First-principles data

[r2SCAN+rVV10] LaNiBi (#216), (110) face, 4.7 Å slab: electron affinity = 2.6 eV
[MS-PBEl] Ag2Cu2Al3 (#160), neutral vacant Ag site (VAg) (next to 9 Ag and 3 Cu), 28-atom supercell, referenced to the pure elements (remark: doubtful: it includes the strain energy of another functional's geometry): formation energy = 0.9 eV
[HSE06 hybrid DFT] BaAg2SnTeS2Se (P1): calculated band gap = 1.4 eV
[HSE06 hybrid DFT] CaLa2Zn (P4mm), (110) surface, 5.2 Å film: work function = 2.8 eV
[optB88-vdW] NbMo2ReTe8 (#25), Se incorporated on the Te sublattice (SeTe) (site 4 of 4), 1 in every 32 substituted (remark: doubtful: it includes the strain energy of another functional's geometry): substitution energy = -0.6 eV
[GGA-PBEsol] TaNb2Al (#123), (110) face, 7.2 Å slab: surface energy = 2.4 J/m2
[MACE-MPA-0 (machine-learned potential)] spinel LiAl5O8, neutral O self-interstitial (O_i), 56-atom supercell, referenced to the pure elements: formation energy = 2.6 eV
[rSCAN] gallium antimonide, (100)-cut slab, thickness ≈ 14 Å, Bi substituted for the outermost Sb: density of states within about 0.2 eV of the Fermi level = 0.414 states/eV per atom
[PET-OMat-S (machine-learned potential)] MgZrAu6 (C2/m), Ti substituting for Zr, 1 in 4: substitution energy = 0.7 eV
[HSE06 hybrid DFT] Sc6ZnSe5 (#12) (remark: doubtful: it includes the strain energy of another functional's geometry): formation energy = -1.5 eV/atom
[r2SCAN meta-GGA] Au2Ag3Zn6, (001)-cut slab, film thickness ~10 Å, plane indexed on the ordered lattice, Pt replacing the outermost Au atoms: work function = 4.7 eV
[GGA-PBEsol] CsKIn2I4 (#10), neutral K-on-In antisite defect (KIn) (site 2 of 2), 32-atom supercell, referenced to the pure elements: formation energy = -2.2 eV
[HSE06 hybrid DFT] Ag2GaBS4 (#82), (100) face, 8.2 Å slab: calculated smallest direct gap = 2.681 eV
[SG4] Ru3Co2RhAl6 (#65): density of states within about 0.4 eV of the Fermi level = 0.567 states/eV per atom, energy of mixing from RuCoAl2 and RuRhAl2 in the P4/mmm structure = 7.399 meV/atom
[r2SCAN meta-GGA] Ti2Ir3Sn2 (R3m): volume = 17 Å³/atom
[vdW-DF2] In3Ga2Al2P7 (#160), neutral vacant Ga site (VGa) (site 1 of 2), 42 atoms/cell (remark: doubtful: the moment doesn't fit the electron count, so bands are partly filled on this k-mesh): net spin moment of the cell = 0.554 μB, largest spin moment on one atom = 0.058 μB
[MACE-MPA-0 (machine-learned potential)] HfCrRuAl (F-43m): shear modulus (Hill average) = 94.78 GPa, Young's modulus (Hill average) = 238.2 GPa, elastic constant C11 = 276.7 GPa, elastic constant C12 = 106.3 GPa, elastic constant C44 = 101.8 GPa, Poisson's ratio (Hill average) = 0.257
[WC] CaInF6 (#225), (001) face, 17.2 Å slab: density of states within about 0.2 eV of the Fermi level = 1.940 states/eV per atom
[r2SCAN meta-GGA] SnGe6Si (#38): lattice constant a = 4.079 Å, lattice constant b = 8.145 Å, lattice constant c = 11.54 Å
[r2SCAN+D3(BJ)] Ba6O5F (#12), (010) face, 5.8 Å slab: surface energy = 1.3 J/m2
[GGA-PBEsol] ZrTi3Mn2 (P4/mmm), V substituting for Mn, 1 in 8: density of states within about 0.4 eV of the Fermi level = 1.209 states/eV per atom, spin polarisation near the Fermi level = -1.79 %, net spin moment of the cell = 2.075 μB, largest spin moment on one atom = 1.278 μB
[HSE06 hybrid DFT] HfCoGe (#129), neutral vacant Co site (VCo), 24 atoms/cell: density of states within about 0.4 eV of the Fermi level = 0.389 states/eV per atom
[SevenNet-0 (machine-learned potential)] In2AsSb (P4/nmm): volume = 28 Å³/atom
[PET-OMAD-S (machine-learned potential)] PtCuAl3 (#156): formation energy = -0.6 eV/atom
[MACE-MPA-0 (machine-learned potential)] V5Mo (#164), Hf incorporated on the vanadium sublattice (Hf_V) (site 1 of 3), 1 in every 30 substituted: substitution energy = 1.1 eV
[r2SCAN meta-GGA] HfTi2Mo9 (#71): mean distance from Hf to its 14 nearest neighbours = 2.955 Å
[HSE06 hybrid DFT] W2As3 (#12), Ni incorporated on the W sublattice (NiW) (6-fold site), 1 in every 12 substituted (remark: doubtful: it includes the strain energy of another functional's geometry): substitution energy = 0.6 eV
[DFT-LDA] SrCa2Zn2 (#139): density of states within about 0.4 eV of the Fermi level = 0.990 states/eV per atom
[HSE06 hybrid DFT] Ca2CoTeO6 (#14), neutral Ca-on-Co antisite defect (CaCo), 40 atoms/cell: calculated widest gap near the Fermi level = 3.971 eV, calculated gap between filled and empty levels = 3.971 eV, net spin moment of the cell = 9 μB, largest spin moment on one atom = 2.708 μB
[DFT-LDA] Pd3Zn2Al2 (#166), (0001) face, 13.6 Å slab: work function = 4.0 eV
[r2SCAN meta-GGA] Ag2In3Sn2 (C2/m), (110) surface, 8.4 Å film: mean distance to the nearest neighbour = 2.956 Å, distance between the film's outermost nuclei = 7.420 Å, shortest distance between two atoms = 2.786 Å
[HSE06 hybrid DFT] orthorhombic beryllium silicon nitride (#33), Cl incorporated on the N sublattice (ClN) (site 1 of 2), 6.25% Cl substitution: calculated widest gap near the Fermi level = 2.799 eV, calculated gap between filled and empty levels = 2.716 eV